With r2SCAN + T-matrix and Boltzmann transport, we obtain for a W_Ga center in alpha-gallium(III) oxide (charge +3, no free-carrier scattering, 1e20 defects/cm³, averaged over directions) (remark: this method missed its lab check on dopants that give free carriers; the defect's scattering is probably a little low) a κ_L reduction at 300 K of 25 % and an excess thermal resistivity at 300 K of 20 m K/kW.

Calculations on the elementary step C₂H₅* + * → C₂H₄* + H* on NiAl(100) with Al termination with r2SCAN+rVV10//rev-vdW-DF2 (remark: not checked against measurements) yield a reaction energy with each species adsorbed separately of -0.39 eV.

With r2SCAN+rVV10, we obtain for the reaction ZnEt2 → ZnEt* + Et* (dissociative adsorption) on bare Co(0001) surface (0.84 nm² cell) (remark: not checked against measurements) an energy of the product relative to the separated reactants of -2.31 eV.

With ωB97M-V/SMD//B3LYP-D4, we obtain for scission of the Hf–O linkage in Hf(OH)₃–OAl(OH)₂(H₂O) (cluster representing doped or mixed HfO₂) by H₂O₂ in water, with no O–O cleavage of the etchant (3 further explicit waters, etchant at 1 mol/L, a path on which the metal first binds the new group) (remark: this method missed its lab check; includes the metal's uptake of water; the metal may hold too few waters; forms with a further bridge, which can be much lower, were left out) an electronic energy of the product complex relative to the isolated reactants of -154.6 kJ mol⁻¹.

With r2SCAN on HSE06 geometries, we obtain for O on N's site next to a vacancy of N in BN [F-43m] (charge +1, spin 1/2, about Cs symmetry, nucleus: B with 2 N at 1.56 Å and 1 B at 1.93 Å, with the most spin) (remark: this charge is never the stable one; in a test radical the isotropic part was over 25% off the all-electron value) an a_iso(¹¹B) of 50.6 MHz and a ¹¹B anisotropic hyperfine constant b (A∥ = a + 2b) of 31.1 MHz.

With DD-RSH-CAM, we obtain for Zr on Sb's site in stibnite Sb2S3 [Pnma] (on the 4c site with 5 S neighbours at a mean 2.70 Å) (remark: a lower state may be missing; less sure for a partly filled d or f shell; this method missed its lab check) an ε(1−/1+) − E_v of 1.41 eV and an E_c − ε(1−/1+) of 0.40 eV.

Calculations on N on O's site next to Ta on Hf's site in monoclinic HfO2 [P21/c] (charge -1, spin 1/2, on the O site with 4 Hf at a mean 2.20 Å, about C1 symmetry, nucleus: Hf with 6 O at 2.06 to 2.26 Å and 1 N at 2.11 Å, 3.48 Å from the atom with the most spin) with hybrid DFT (HSE06) yield an atomic spin population (Voronoi partitioning) of 0.010 electrons, an integrated s spin density inside the atomic PAW sphere of 0.001 electrons and an integrated d spin density inside the atomic PAW sphere of 0.009 electrons.

Calculations on the reactant complex of the gas-phase ligand exchange Cu(iPr-amd) + Al(N(CH3)2)3 → Cu(N(CH3)2) + Al(N(CH3)2)2(iPr-amd) (singlet; iPr-amd: N,N'-diisopropylacetamidinate) with ωB97X-D3(BJ) yield an entropy with respect to the infinitely separated reactants (298 K, 1 bar) of -190.3 J/(mol K), a length of the additional Cu-Al bond between the two reactants of 2.44 Å, a Mayer bond order for the additional inter-reactant Cu-Al bond of 0.29 and a Hirshfeld charge of the first reactant fragment of 0.01 e.